Computed values

Within WC, Au₈Ca₈ZrBa₁₅ in #107 is found to have a density of states within about 0.4 eV of the Fermi level of 1.076 states/eV per atom. A neutral Pd-on-Si antisite in SrMgPdSi2 in I-4m2 (25-atom cell) was studied in WC, where its density of states within about 0.4 eV of the Fermi level equals 0.394 states/eV per atom. Within DFT-HSE06, CdY₂Ge₂ in #127 is found to have a density of states within about 0.4 eV of the Fermi level of 0.235 states/eV per atom. Within r2SCAN+rVV10, a neutral Ni vacancy (next to 6 Ir and 6 Ni) in Ir4Ni5 in I4/mmm (27-atom cell) is found to have a density of states within about 0.4 eV of the Fermi level of 1.338 states/eV per atom. Within DFT-PBEsol, GaCu₂BaS₄ in #121 is found to have a density of states within about 0.4 eV of the Fermi level of 0.403 states/eV per atom. Within DFT-PBEsol, neutral interstitial Nb in NbTi₃N in #221 (35-atom supercell) is found to have a density of states within about 0.4 eV of the Fermi level of 0.814 states/eV per atom. Al₄CoRhIr₂ in #166 was studied in DFT-r2SCAN, where its density of states within about 0.4 eV of the Fermi level equals 0.354 states/eV per atom. A neutral Te vacancy (site 5 of 5) in Ti₄HfTe₁₀ in #164 (45-atom supercell) was studied in HISS, where its density of states within about 0.4 eV of the Fermi level equals 0.344 states/eV per atom.